DFT results

* (0 1 0) Na₂CdCl₄ surface [Pbam, orthorhombic], film 17.7 angstroms in thickness: DFT-PBE ionisation energy 7.18 eV
* PbTe [Fm-3m], (110) surface, 18.1 Å film: DFT (LDA) ionisation energy 4.87 eV; vs experiment: PbTe (Fm-3m): ionisation energy 5 eV (photoemission threshold)
* (0 1 0) Sc₂InGaN₄ surface [P2₁/m, monoclinic], film 4.7 angstroms in thickness: DFT-PBEsol ionisation energy 4.25 eV
* SnSiO₄, (100) slab, ~9 Å thick, indexed on the ordered crystal's axes, outermost O replaced by Se: r2SCAN+rVV10 ionisation energy 5.33 eV
* (112̄0) 2H-Ge surface, 10.0 Å thick hydrogen-passivated film: DFT-HSE06 ionisation energy 4.80 eV
* (112̄0) LiBiO₃ surface [R3̄c, rhombohedral], film 5.4 angstroms in thickness: DFT-PBEsol ionisation energy 7.01 eV
* (1 0 0) In₃Ga₂PAs₄ surface [Imm2, orthorhombic], film 8.4 angstroms in thickness: DFT (LDA) ionisation energy 5.01 eV
* Ge2SiN4 [P21/m], (010) surface, 6.0 Å film: DFT-PBE ionisation energy 6.23 eV